DFT results

B3LYP-D4/C-PCM predicts that transition state no. 3 for the aqueous cleavage of the In-O bond in the InF2(H2O)-OIn(OH)2(H2O) cluster model of In2O3 by H2O2 (O-O bond not cleaved) (3 further explicit waters, etchant at 1 mol/L, a path on which the metal first binds the new group; at this point: In-O breaks) (remark: a structure keeps a stray imaginary mode) has a In-O distance (bond to the leaving group) of 3.106 Å and a magnitude of the imaginary frequency of 74 cm-1.

transition-state theory with Eckart tunneling on PBE0-D3(BJ)//ωB97X-D3(BJ) gives the gas-phase protolysis Ta(NH2)3Cl2 + NH3 → Ta(NH2)4Cl + HCl (remark: the same calculation in ωB97M-V missed its lab check on rates) a log10 of the rate constant in cm³ molecule⁻¹ s⁻¹ (100 °C, high-pressure limit) of -19.5, a log10 of the rate constant in cm³ molecule⁻¹ s⁻¹ (200 °C, high-pressure limit) of -17.7, a log10 of the rate constant in cm³ molecule⁻¹ s⁻¹ (300 °C, high-pressure limit) of -16.8 and a log10 of the rate constant in cm³ molecule⁻¹ s⁻¹ (400 °C, high-pressure limit) of -16.3.